{"compound": "amorphous ternary oxide containing indium and gallium in a mole ratio of 2 to 1", "system": "Ga atom (with a share of the trapped electrons; neighbours O at 1.82, 1.86, 1.92 and 1.94 Å; nearest metal In at 3.01 Å; 1.99 Å from the defect) at an O vacancy (charge 0; the missing O was bonded to 1 In and 2 Ga; nearest metals Ga at 1.7 Å, Ga at 2.0 Å, In at 2.4 Å, In at 2.9 Å and Ga at 3.7 Å)", "method": "r2SCAN ΔSCF", "remark": "not checked against measurements; a learned potential made the glass; it may ionize in a larger cell", "Ga 2p core-level binding energy shift relative to the Ga average in the defect-free film [eV]": -0.08}
{"compound": "amorphous ternary oxide containing gallium and zinc in a mole ratio of 1 to 5", "system": "Ga atom (with a share of the trapped electrons; neighbours O at 1.88, 1.88 and 1.99 Å; nearest metal Zn at 2.50 Å; 2.54 Å from the defect) at interstitial H (charge -1; as a hydroxyl; nearest metals Zn at 2.3 Å, Zn at 2.4 Å, Zn at 2.5 Å, Ga at 2.5 Å and Zn at 2.7 Å)", "method": "HSE06 ΔSCF on r2SCAN geometries", "remark": "not checked against measurements; a learned potential made the glass; metals trap two of the electrons, and in HSE06 such forms are almost never as stable as charge +1; includes a lasting rearrangement of the glass; without the cell's charged background, about 0.2 eV higher per unit of positive charge", "Ga 2p core-level binding energy shift relative to the Ga average in the defect-free film [eV]": -0.23}
{"compound": "a-Al₂O₃ on a-InGaZnO₄", "system": "Ga atom (bonded to 4 O at 1.87 to 1.92 Å; 3.3 Å from the defect's centre; 0.5 Å into the amorphous InGaZnO4 from the interface) at a Ga vacancy with added 2 H (charge +1; 2.0 Å into the amorphous InGaZnO4 from the interface) in a stack", "method": "PBEsol ΔSCF on HSE06 geometries", "remark": "atoms' shifts narrowly missed their lab check; one small model of the interface; includes a wider rearrangement of the stack", "ΔE_B(Ga 2p) relative to the same atom in the defect-free system [eV]": -0.08, "initial-state contribution to the Ga 2p core-level shift relative to the same atom without the defect [eV]": -0.12, "final-state component of the Ga 2p CLS vs. the same atom in the defect-free cell [eV]": 0.04}
{"compound": "amorphous ternary oxide containing gallium and zinc in a mole ratio of 1 to 2", "system": "Ga atom (with a share of the trapped electrons; neighbours O at 1.89, 1.93 and 1.94 Å; nearest metal Zn at 2.47 Å; 1.49 Å from the defect) at an O vacancy (charge 0; the missing O was bonded to 1 Ga and 2 Zn; nearest metals Ga at 1.5 Å, Zn at 1.5 Å, Zn at 2.1 Å, Ga at 3.2 Å and Zn at 3.4 Å)", "method": "r2SCAN ΔSCF", "remark": "not checked against measurements; a learned potential made the glass", "Ga 2p core-level binding energy shift relative to the Ga average in the defect-free film [eV]": -0.08}